Simulation summary

- amorphous multicomponent oxide with In, Ga and Zn cations in a mole ratio of 1:4:1, O atom (bonded to 2 Ga and 1 Zn; 3.04 Å from the defect) at an O vacancy (charge 0; the missing O was bonded to 1 In, 2 Ga and 1 Zn; nearest metals Ga at 1.5 Å, Zn at 1.8 Å, In at 2.3 Å, Ga at 2.8 Å and Zn at 3.1 Å): LAK on r2SCAN geometries (remark: such values missed their lab check; a learned potential made the glass) ¹⁷O NMR quadrupolar coupling parameter C_Q 5.19 MHz
- amorphous multicomponent oxide with In, Ga and Zn cations in a mole ratio of 1:3:6, O atom (bonded to 1 In, 1 Ga and 1 Zn at 1.81 to 2.13 Å), sample 5, generated by quenching, no defect introduced: HSE06 on r2SCAN geometries (remark: such values missed their lab check; a learned potential made the glass; the sign means little, as η is near 1) ¹⁷O NMR quadrupolar coupling parameter C_Q -4.00 MHz
- amorphous InGaO_x (In/Ga = 2/1), O atom (bonded to 2 In and 1 Ga; 1.49 Å from the defect) at interstitial H (charge +1; as a hydroxyl; nearest metals Ga at 2.4 Å, Ga at 2.4 Å, Ga at 2.4 Å, In at 2.8 Å and In at 2.9 Å): DFT-r2SCAN (remark: such values missed their lab check; a learned potential made the glass; the sign means little, as η is near 1) ¹⁷O NMR quadrupolar coupling parameter C_Q 2.60 MHz, quadrupolar asymmetry parameter η<sub>Q</sub> 0.92
- Ga<sub>2</sub>O<sub>3</sub> with an amorphous structure, O atom (bonded to 3 Ga; to 4 Ga without the defect; 2.35 Å from the defect) at an O vacancy (charge 0; the missing O was bonded to 4 Ga; nearest metals Ga at 2.0 Å, Ga at 2.1 Å, Ga at 2.3 Å, Ga at 2.3 Å and Ga at 3.1 Å): HSE06 on r2SCAN geometries (remark: such values missed their lab check; a learned potential made the glass) ¹⁷O NMR quadrupolar coupling parameter C_Q 4.65 MHz
- amorphous GaZnO_x (Ga/Zn = 1/2), O atom (bonded to 1 Ga and 3 Zn; 2.89 Å from the defect) at an O vacancy holding two H (charge +2; as one H on metal and a hydroxyl; the missing O was bonded to 1 Ga and 3 Zn; nearest metals Ga at 1.7 Å, Zn at 2.1 Å, Zn at 2.3 Å, Zn at 2.9 Å and Ga at 3.4 Å): HSE06 on r2SCAN geometries (remark: such values missed their lab check; a learned potential made the glass) ¹⁷O NMR quadrupolar coupling parameter C_Q -2.88 MHz
- amorphous GaZnO_x (Ga/Zn = 2/1), O atom (bonded to 2 Ga and 1 Zn; to 3 Ga and 1 Zn without the defect; 1.94 Å from the defect) at an O vacancy (charge +2; the missing O was bonded to 2 Ga and 1 Zn; nearest metals Zn at 1.7 Å, Ga at 2.2 Å, Ga at 2.6 Å, Ga at 3.1 Å and Zn at 3.1 Å): LAK on r2SCAN geometries (remark: such values missed their lab check; a learned potential made the glass; includes a lasting rearrangement of the glass) ¹⁷O NMR quadrupolar coupling parameter C_Q 4.20 MHz
- amorphous InGaO_x (In/Ga = 3/1), O atom (bonded to 2 In and 1 Ga; to 3 In and 1 Ga without the defect; 3.21 Å from the defect) at interstitial H (charge -1; as H on metal; nearest metals In at 1.8 Å, In at 1.9 Å, In at 3.0 Å, In at 3.1 Å and In at 3.1 Å): LAK on r2SCAN geometries (remark: such values missed their lab check; a learned potential made the glass; usually not the lowest form at this charge) ¹⁷O NMR quadrupolar coupling parameter C_Q 2.80 MHz
- amorphous InGaO_x (In/Ga = 1/2), O atom (bonded to 1 In and 3 Ga; 3.13 Å from the defect) at an O vacancy (charge 0; the missing O was bonded to 3 In and 1 Ga; nearest metals Ga at 1.8 Å, In at 2.0 Å, In at 2.0 Å, In at 2.8 Å and In at 3.6 Å): LAK on r2SCAN geometries (remark: such values missed their lab check; a learned potential made the glass; the sign means little, as η is near 1) ¹⁷O NMR quadrupolar coupling parameter C_Q 3.75 MHz